DFT results

gas-phase reaction YCp3 + NH3 → YCp2(NH2) + CpH by transition-state theory on r²SCAN-D4//PBE0-D3(BJ) (remark: not checked against measurements; the saddle lies below the separated products; the barrier from the reactants' complex may be much higher) => decadic logarithm of the rate per molecule (s⁻¹) at T = 200 °C with 100 Pa of the co-reactant -2.3, decadic logarithm of the rate per molecule (s⁻¹) at T = 300 °C with 100 Pa of the co-reactant -1.3, decadic logarithm of the rate per molecule (s⁻¹) at T = 400 °C with 100 Pa of the co-reactant -0.6
gas-phase reaction Ni(acac)2 + H2 → NiH(acac) + Hacac, acac: acetylacetonato by transition-state theory on r²SCAN-D4//PBE0-D3(BJ) (remark: not checked against measurements; the saddle lies below the separated products; a ground state's spin is unsure; the program warned about an electronic state; the products need a change of spin; oxidative addition wasn't searched) => decadic logarithm of the rate per molecule (s⁻¹) at T = 200 °C with 100 Pa of the co-reactant -8.4, decadic logarithm of the rate per molecule (s⁻¹) at T = 300 °C with 100 Pa of the co-reactant -6.1, decadic logarithm of the rate per molecule (s⁻¹) at T = 400 °C with 100 Pa of the co-reactant -4.5
gas-phase reaction Ni(acac)2 + HF → NiF(acac) + Hacac, acac: acetylacetonato by transition-state theory on ωB97M(2)//PBE0-D3(BJ) (remark: not checked against measurements; the saddle lies below the separated products; a ground state's spin is unsure; the products need a change of spin; the barrier from the reactants' complex may be much higher) => decadic logarithm of the rate per molecule (s⁻¹) at T = 200 °C with 100 Pa of the co-reactant -3.7, decadic logarithm of the rate per molecule (s⁻¹) at T = 300 °C with 100 Pa of the co-reactant -2.5, decadic logarithm of the rate per molecule (s⁻¹) at T = 400 °C with 100 Pa of the co-reactant -1.6
gas-phase reaction TeCl2 + H2O → TeCl(OH) + HCl by transition-state theory on ωB97M-V//PBE0-D3(BJ) (remark: not checked against measurements; the barrier from the reactants' complex may be much higher) => decadic logarithm of the rate per molecule (s⁻¹) at T = 200 °C with 100 Pa of the co-reactant -3.5, decadic logarithm of the rate per molecule (s⁻¹) at T = 300 °C with 100 Pa of the co-reactant -2.4, decadic logarithm of the rate per molecule (s⁻¹) at T = 400 °C with 100 Pa of the co-reactant -1.6
gas-phase reaction GeBr4 + NH3 → GeBr3(NH2) + HBr by transition-state theory on ωB97M-V//PBE0-D3(BJ) (remark: not checked against measurements; the barrier from the reactants' complex may be much higher) => decadic logarithm of the rate per molecule (s⁻¹) at T = 200 °C with 100 Pa of the co-reactant -4.8, decadic logarithm of the rate per molecule (s⁻¹) at T = 300 °C with 100 Pa of the co-reactant -3.5, decadic logarithm of the rate per molecule (s⁻¹) at T = 400 °C with 100 Pa of the co-reactant -2.6
the gas-phase reaction SiI4 + H2O → SiI3(OH) + HI by transition-state theory on CCSD(T)//PBE0-D3(BJ) (remark: not checked against measurements; the barrier from the reactants' complex may be much higher) => decadic logarithm of the rate per molecule (s⁻¹) at T = 200 °C with 100 Pa of the co-reactant -6.3, decadic logarithm of the rate per molecule (s⁻¹) at T = 300 °C with 100 Pa of the co-reactant -4.7, decadic logarithm of the rate per molecule (s⁻¹) at T = 400 °C with 100 Pa of the co-reactant -3.5
gas-phase reaction ZnCl2 + HF → ZnFCl + HCl by transition-state theory on r²SCAN-D4//PBE0-D3(BJ) (remark: not checked against measurements; the saddle lies below the separated products; the barrier from the reactants' complex may be much higher) => decadic logarithm of the rate per molecule (s⁻¹) at T = 200 °C with 100 Pa of the co-reactant 1.1, decadic logarithm of the rate per molecule (s⁻¹) at T = 300 °C with 100 Pa of the co-reactant 2.1, decadic logarithm of the rate per molecule (s⁻¹) at T = 400 °C with 100 Pa of the co-reactant 2.4
gas-phase reaction TaI5 + H2 → TaHI4 + HI by transition-state theory on ωB97M-V//PBE0-D3(BJ) (remark: not checked against measurements) => decadic logarithm of the rate per molecule (s⁻¹) at T = 200 °C with 100 Pa of the co-reactant -5.9, decadic logarithm of the rate per molecule (s⁻¹) at T = 300 °C with 100 Pa of the co-reactant -4.3, decadic logarithm of the rate per molecule (s⁻¹) at T = 400 °C with 100 Pa of the co-reactant -3.1
gas-phase reaction Nb(NMe2)5 + H2O → Nb(NMe2)4(OH) + HNMe2 by transition-state theory on ωB97M-V//PBE0-D3(BJ) (remark: not checked against measurements; the reactants first form a complex; the barrier from the reactants' complex may be much higher) => decadic logarithm of the rate per molecule (s⁻¹) at T = 200 °C with 100 Pa of the co-reactant 2.3, decadic logarithm of the rate per molecule (s⁻¹) at T = 300 °C with 100 Pa of the co-reactant 2.2, decadic logarithm of the rate per molecule (s⁻¹) at T = 400 °C with 100 Pa of the co-reactant 2.1
the gas-phase reaction MoOCl3 + H2 → Mo(O)HCl2 + HCl by transition-state theory on PBE0-D3(BJ) (remark: not checked against measurements) => decadic logarithm of the rate per molecule (s⁻¹) at T = 200 °C with 100 Pa of the co-reactant -6.3, decadic logarithm of the rate per molecule (s⁻¹) at T = 300 °C with 100 Pa of the co-reactant -4.5, decadic logarithm of the rate per molecule (s⁻¹) at T = 400 °C with 100 Pa of the co-reactant -3.2
the gas-phase reaction P(NMe2)3 + H2O → P(NMe2)2(OH) + HNMe2 by transition-state theory on CCSD(T)//PBE0-D3(BJ) (remark: not checked against measurements; the barrier from the reactants' complex may be much higher) => decadic logarithm of the rate per molecule (s⁻¹) at T = 200 °C with 100 Pa of the co-reactant -12.4, decadic logarithm of the rate per molecule (s⁻¹) at T = 300 °C with 100 Pa of the co-reactant -9.9, decadic logarithm of the rate per molecule (s⁻¹) at T = 400 °C with 100 Pa of the co-reactant -8.1
the gas-phase reaction SiHMe3 + H2O → SiHMe2(OH) + CH4 by transition-state theory on ωB97M(2)//PBE0-D3(BJ) (remark: not checked against measurements; the barrier from the reactants' complex may be much higher) => decadic logarithm of the rate per molecule (s⁻¹) at T = 200 °C with 100 Pa of the co-reactant -19.2, decadic logarithm of the rate per molecule (s⁻¹) at T = 300 °C with 100 Pa of the co-reactant -15.3, decadic logarithm of the rate per molecule (s⁻¹) at T = 400 °C with 100 Pa of the co-reactant -12.6